Compound; Space group; System; Method; Remark; Theoretical bandgap energy [eV]
AlBNP; Pmm2; -3% biaxial strain in the (010) plane; DFT-HSE06; -; 0.00
BaSrSc2S6; Cm; -; DFT-PBEsol; -; 1.69
AuIn2Ag2Sb; R-3m; -; optPBE-vdW; -; 0.00
Mn5SSe3Te; R3m; -; DFT-HSE06; not the ground state; 0.97
ordered AlP0.75As0.25; R3m; at 8 GPa; LAK; -; 1.88
CdBe3S2Se2; R3m; on the lattice of Be3ZnS2Se2; DFT-HSE06; -; 1.94
RhZnSn; F-43m; on the lattice of AgZnSn; TPSS; -; 0.00
Y2ZrAl6; P6/mmm; on the lattice of Sc2ZrAl6; DFT-r2SCAN; -; 0.00